Relaxed structures from a DFT study of Sr on Hf's site next to Ta on Hf's site in HfZrO4 (Pc); polar orthorhombic phase, Hf and Zr in alternate (001) planes

They can include metastable forms, forms that only their symmetry keeps from distorting, and reference structures, such as a clean host or a free molecule. Many lattices were held, and may come from another functional. Learned potentials proposed many of the starting structures, and made any amorphous part.

A supercell with the defect (22 Hf, 96 O, 1 Sr, 1 Ta and 24 Zr atoms, charge -2, net moment 1 μB), relaxed in HSE06:
144
Lattice="-5.2731 -10.1022 5.0861 -5.25 5.0511 -10.1482 5.2808 -5.0511 -10.1641" pbc="T T T"
Zr -0.122 -1.182 -17.751
O -1.539 -0.011 -16.562
O -1.387 -4.884 -16.49
O -0.708 -2.228 -15.951
Hf -2.42 -6.239 -15.227
Hf 0.199 -3.885 -15.218
Ta -2.424 -1.2 -15.186
O -3.791 -5.214 -13.987
O -1.168 -4.897 -13.967
O -3.879 -0.248 -13.948
O -1.357 0.062 -13.83
O -4.544 -7.903 -13.451
O -1.868 -7.253 -13.472
O -1.928 -2.249 -13.495
O -4.572 -2.893 -13.404
O 0.696 -2.903 -13.406
Zr -2.779 -8.92 -12.677
Zr -5.433 -6.215 -12.706
Zr -0.127 -6.247 -12.688
Zr -2.781 -3.887 -12.682
Zr 2.49 -3.864 -12.7
Zr -0.134 -1.18 -12.681
Zr -2.779 1.153 -12.703
O -3.884 -10.438 -11.496
O -1.344 -9.881 -11.403
O -4.045 -5.194 -11.426
O 1.246 -5.231 -11.415
O -1.391 -4.865 -11.417
O 3.872 -4.87 -11.427
O -4.018 -0.17 -11.398
O -1.388 0.203 -11.357
O -3.208 -7.805 -11.012
O -6.099 -7.028 -11.028
O -0.636 -7.206 -10.853
O 1.915 -2.855 -10.889
O -3.34 -2.837 -10.874
O -0.721 -2.206 -10.881
O -3.336 2.205 -10.865
O -5.947 -2.142 -10.816
Hf -2.456 -11.256 -10.151
Hf 0.202 -8.919 -10.151
Hf -2.423 -6.223 -10.155
Hf 2.839 -6.229 -10.158
Hf -5.085 -3.867 -10.158
Hf 0.197 -3.878 -10.159
Sr -5.158 -8.869 -10.113
Hf -2.435 -1.167 -10.133
Hf -5.063 1.187 -10.135
O -1.172 -9.931 -8.895
O -3.831 -5.242 -8.895
O 1.451 -5.237 -8.892
O -6.476 -4.856 -8.893
O -1.179 -4.857 -8.881
O 4.085 -4.868 -8.902
O -3.812 -0.177 -8.876
O -6.439 0.178 -8.88
O -1.185 0.18 -8.861
O -3.761 -10.378 -8.771
O 0.719 -7.919 -8.351
O -7.15 -7.262 -8.395
O 3.363 -7.264 -8.408
O -1.907 -7.242 -8.362
O 0.698 -2.878 -8.359
O -1.895 -12.312 -8.342
O -4.553 -2.881 -8.333
O -7.191 -2.17 -8.332
O -1.925 -2.18 -8.338
O -4.549 2.168 -8.326
O -4.49 -7.893 -8
Zr -0.151 -11.284 -7.613
Zr -2.785 -8.927 -7.57
Zr 2.496 -8.906 -7.61
Zr -5.435 -6.229 -7.572
Zr -0.15 -6.241 -7.608
Zr -8.051 -3.863 -7.607
Zr -2.783 -3.879 -7.611
Zr 2.473 -3.875 -7.612
Zr -5.409 -1.189 -7.609
Zr -0.143 -1.188 -7.606
Zr -2.778 1.191 -7.58
O -4.048 -10.297 -6.281
O 1.228 -10.276 -6.342
O -1.391 -9.926 -6.333
O -9.306 -5.225 -6.338
O -4.034 -5.239 -6.316
O 1.181 -5.231 -6.326
O -6.683 -4.862 -6.321
O -1.42 -4.874 -6.333
O -4.039 -0.201 -6.325
O -1.401 0.172 -6.324
O -0.72 -12.294 -5.808
O 1.904 -7.883 -5.832
O -0.722 -7.247 -5.792
O -3.344 -2.865 -5.786
O 1.908 -2.855 -5.81
O -8.618 -2.848 -5.805
O -5.971 -2.21 -5.807
O -0.717 -2.204 -5.794
O -5.98 -7.213 -5.726
O -3.327 2.139 -5.733
O -3.288 -7.966 -5.631
Hf 0.182 -13.972 -5.079
Hf -2.459 -11.276 -5.075
Hf -5.085 -8.915 -5.055
Hf 0.193 -8.918 -5.079
Hf -2.449 -6.227 -5.051
Hf -5.083 -3.878 -5.059
Hf 0.186 -3.889 -5.077
Hf -2.444 -1.184 -5.069
Hf -7.725 -6.223 -5.047
O -3.844 -10.297 -3.785
O -1.217 -9.908 -3.832
O -9.112 -5.212 -3.842
O -3.836 -5.236 -3.8
O -6.46 -4.879 -3.802
O -1.211 -4.859 -3.81
O -3.821 -0.201 -3.802
O -1.193 0.172 -3.815
O -1.947 -12.303 -3.329
O -4.545 -2.879 -3.27
O 0.718 -2.881 -3.28
O -1.92 -2.181 -3.27
O -4.596 -7.926 -3.222
O -7.215 -7.219 -3.238
O -1.934 -7.191 -3.223
Zr -2.808 -8.894 -2.547
Zr -5.429 -6.221 -2.511
Zr -0.154 -6.234 -2.523
Zr -2.778 -3.871 -2.53
Zr -0.145 -1.183 -2.541
O -1.43 -9.757 -1.268
O -1.399 -4.848 -1.253
O -4.047 -10.271 -1.246
O -4.026 -5.23 -1.25
O -3.37 -7.883 -0.702
O -6.002 -7.241 -0.713
O -3.335 -2.855 -0.727
O -0.704 -2.19 -0.729
Hf -2.459 -11.232 -0.024
Hf -5.094 -8.908 0.016
Hf -2.447 -6.217 0.011
O -3.854 -10.272 1.278
O -3.822 -5.22 1.27
O -4.563 -7.914 1.804
